Crystal & Symmetry & Case & Theory & Remark & Isotropic ¹⁷O hyperfine constant A$_{iso}$ [MHz] & Electron–nuclear dipolar coupling constant T for ¹⁷O (A∥ = A$_{iso}$ + 2T) [MHz] \\
\hline
quartz (silica) & P3$_{2}$21 & nearest-neighbor Cu$_{\mathrm{i}}$–C$_{\mathrm{Si}}$ pair, charge 0, spin 1/2, about C2 symmetry, nucleus: O with 1 C at 1.28 Å and 1 Si at 1.67 Å, 2.82 Å from the atom with the most spin, mean of 2 alike & r2SCAN on HSE06 geometries & in a test radical the isotropic part was over 25% off the all-electron value & -16.9 & -7.32 \\